When trigonal Y2Zn3Zr (P-3m1, no. 164) is calculated with HSE06, the electronic density of states near the Fermi level (within about 0.2 eV) is 0.619 states/eV per atom. We ran TM on orthorhombic AlBaCu2 (Pmmn, no. 59) and found that its electronic density of states near the Fermi level (within about 0.2 eV) is 0.591 states/eV per atom.